## Li2ZnO2 (R-3m, No. 166)
r2SCAN results
energy of formation: -1.7 eV per atom

## Tl2HfF6 (C2/c, No. 15)
r²SCAN+rVV10 results
energy of formation: -3.2 eV per atom

## NaLaNiMoO6 (R3)
r²SCAN+U results
energy of formation: -2.4 eV per atom

## Cs4Pb3P4S15 (P1, No. 1)
r2SCAN results
energy of formation: -0.8 eV per atom

## Lu2BiO4I (R-3m, No. 166)
PBE results
energy of formation: -2.3 eV per atom

## Ba3Rh(CN)3 (P63/m)
r2SCAN results
energy of formation: -0.7 eV per atom

## LaFeB4 (Cmmm), no spin
r2SCAN results
energy of formation: -0.4 eV per atom

## Ti2RhIrBi2 (I-42d, No. 122)
r²SCAN+D4 results
energy of formation: -0.6 eV per atom

## AgSbP2S6 (P-31c, No. 163)
r²SCAN+rVV10 results
energy of formation: -0.3 eV per atom

## K2HgSnTe4 (I-42m, No. 121)
r²SCAN+rVV10 results
energy of formation: -0.7 eV per atom

## Bi2Mn2S5 (R-3m, No. 166)
HSE06 results
energy of formation: -0.7 eV per atom

## BiSbTe3 (R3m, No. 160)
r²SCAN+rVV10 results
energy of formation: -0.2 eV per atom

## Na3Zn2Bi3 (Cmcm)
r²SCAN+rVV10 results
energy of formation: -0.3 eV per atom

## rock-salt LaAs (Fm-3m, No. 225)
BEEF-vdW results
energy of formation: -1.6 eV per atom
experiment: formation enthalpy = -1.58 eV/atom (NaCl structure)

## Ba2CrO3 (Immm, No. 71)
r²SCAN+U results
energy of formation: -2.6 eV per atom

## Tl10SeI8 (P31m, No. 157)
PBE results
energy of formation: -0.6 eV per atom